Computed values

* short-circuited Pt/o-Hf0.5Zr0.5O2/Pt heterostructure (polar Pca2_1 phase, all layers (111)-oriented), 6 cation planes thick, ordered alloy, fcc Pt strained to fit the film, abrupt single-domain model, polarization counted from cubic fluorite, with 1 O added for each outermost cation at its top interface, polarized away from the top interface: LDA on r2SCAN+rVV10 geometries (remark: not checked against measurements; an electrode reconstructed; an energy is sensitive to the k-mesh; an electrode reconstructed in the reference capacitor; includes any change in the interface's reconstruction) uncorrected change in energy on oxygen uptake by the stoichiometric interface, with O2 at 0 K as reference -0.98 eV per O added